Formula	Symmetry	System	Method	Remark	Result
platinum monosilicide	Pnma	freestanding 0.9-nm-thick (010)-oriented thin film, 5 atomic layers	PBEsol on rescaled r²SCAN geometries	-	density of states at the Fermi level 0.294 states/(eV atom)
a 5-atom Ru cluster on α-cristobalite SiO2(101) with 4.9 NH2 per nm²	-	lowest form found, unreacted with the surface	r²SCAN+rVV10	this method missed its lab check; may include a change of the surface itself; the surface is metastable, as it has a lower form	energy per atom relative to the bulk metal 3.16 eV; binding energy per atom against free atoms (positive if bound) 3.51 eV
reaction MoH2Cp2* → MoHCp2* + H* on Mo(110) precovered with 11.4 H per nm²	-	1.75 nm² cell	r²SCAN+rVV10//rev-vdW-DF2	the same calculation in rev-vdW-DF2 missed its lab check on clean surfaces' barriers; the clean surface's value is doubtful	energy of the transition state less that on the clean surface, both relative to the gas 1.26 eV
clean amorphous Al2O3 surface	-	reaction Al* + TiF4(g) → [1 Ti in Al's place, with 1 F adsorbed]* + AlF3(g) at a top Al atom (originally bonded to 3 O), 1.11 nm² cell	RPBE//r²SCAN+rVV10	not checked against measurements; one patch of a glass that a learned potential made	reaction energy of the conversion 0.09 eV
gaseous VH4	-	name: vanadium tetrahydride	ωB97X-D3(BJ)	-	zero-point energy 0.599 eV; lowest harmonic wavenumber 25 cm-1; highest harmonic wavenumber 1905 cm-1
hydrogen-terminated silicon (111) with one Si-H bond per top-layer atom	-	etch step (*Si)3Si• + HCl(g) → (*Si)3SiCl + H(g) (the dangling bond taking Cl from HCl), 1.15 nm² cell	r²SCAN+rVV10	-	length of the new Si-Cl bond in the product 2.09 Å
polar Pca2_1 Hf0.5Zr0.5O2(001) slab between the (110) faces of two tungsten electrodes shorted together	-	8 cation planes thick, ordered alloy, bcc W strained to fit the film, abrupt single-domain model, polarization counted from cubic fluorite, with La in place of all the outermost cations and 1/2 O removed for each outermost cation at its top interface, polarized away from the top interface	RPBE on r²SCAN+rVV10 geometries	not checked against measurements	shift of the top interface's electron barrier from the stoichiometric interface's 0.62 eV
initially clean Al(110) after adsorption of 2.2 F atoms per nm²	-	reaction HF(g) → F(surface) + 1/2 H2(g), 0.90 nm² cell	rev-vdW-DF2//r²SCAN+rVV10	r2SCAN+rVV10 missed its lab check	mean reaction energy (from zero up to this coverage) -1.61 eV
Pd adatom on free-standing 1L 1H-MoS2 with one top-face S atom exchanged for O	-	-	r²SCAN+rVV10	not checked against measurements; the top is a crossing of two electronic states	barrier to pass through the sheet from where it lands (from above) 5.16 eV; barrier to pass through the sheet from where it lands (from below) 5.41 eV
an extra Cu atom in amorphous MgSiO3	-	Fermi level at mid-gap	HSE06 on r²SCAN geometries	not checked against measurements; a learned potential made the glass	most stable charge state 1 e
Σ33 (714)[11-2] symmetric tilt grain boundary in bcc Ta	-	-	r²SCAN + Landauer transport	this method missed its lab check	specific resistance 1.07 fΩ m²; mean electron reflection probability 64.9 %; Landauer conductance per area 0.6079 ×10¹⁵ S/m²
amorphous SiN:H containing 20 at.% hydrogen (modeled as Si44N62H26)	-	reaction Si-H + H2S → Si-SH + H2 of one molecule with one Si-H bond, at one 1.48 Å bond picked for a low product, with the attacked Si bonded to 1 H and 3 N, and the leaving H to 1 Si	rev-vdW-DF2 on r²SCAN+rVV10 geometries	barely checked against measurements; the glass is a bond-switching model; probably about 0.2 eV too low, to judge by coupled cluster on molecules	transition-state energy (relative to the free gas and the empty glass) 1.25 eV; activation barrier (from the molecule's lowest state beside the bond) 1.95 eV